Task: estimate the r²SCAN+rVV10 result for RuSe (P4/nmm, No. 129).
Answer: exfoliation energy 25.3 meV/Å², per-atom exfoliation energy 99 meV per atom, monolayer DOS at E$_{F}$ 0.37 per eV per atom, work function of the layer 4.40 eV and geometric thickness of one layer (without vdW radii) 2.76 Å